DFT results

optB88-vdW//rev-vdW-DF2 gives the elementary step Zn(C2H5)2* → Zn(C2H5)* + C2H5* on Mo(110) at an Cl precoverage of 8.0 nm⁻² (simulation cell of 1.12 nm² in the surface plane) (remark: the same calculation in rev-vdW-DF2 missed its lab check on clean surfaces' barriers; the layer rearranges into a higher form than its reference, and a lower one may exist; the saddle has no imaginary mode on a rigid slab) an intrinsic activation energy of the surface step, from the adsorbed reactant of 0.24 eV.

r2SCAN+rVV10//rev-vdW-DF2 gives the reaction RuCl2(CO)3* → RuCl2(CO)2* + CO* on Al-terminated RuAl(100) precovered with 14.9 Al per nm² (1.07 nm² cell) (remark: the same calculation in rev-vdW-DF2 missed its lab check on clean surfaces' barriers; it may split as it lands; the layer is metastable; only an estimate, as no saddle converged; further bonds break past the saddle) an intrinsic activation energy of the surface step, from the adsorbed reactant of 1.02 eV.

RPBE//rev-vdW-DF2 predicts that the reaction Ni(tmeda)Cl2* → Ni(CH3N(CH2)CH2CH2N(CH3)CH3)Cl2* + H* on Ni/Si-terminated NiSi(111) precovered with 3.9 I per nm² (1.54 nm² cell, tmeda: tetramethylethylenediamine) (remark: the barrier may be too high, as the path starts above the reactants' lowest state; the barrier may be too low, as DFT didn't follow the whole path; may be bound too weakly, as this method favours another spin; the reactant is unbound in this method, so this means little) has an intrinsic activation energy of the surface step, from the adsorbed reactant of 2.03 eV.

RPBE//rev-vdW-DF2 gives the reaction Ru(CH2CHCH2)2(cod)* → Ru(CH2CHCH2)(CH2CHCH)(cod)* + H* on Ru(0001) precovered with 1.9 CH2CHCH2 per nm² (1.59 nm² cell, cod: 1,5-cyclooctadiene) (remark: the reactant is unbound in this method, so this means little) an intrinsic activation energy of the surface step, from the adsorbed reactant of 0.43 eV.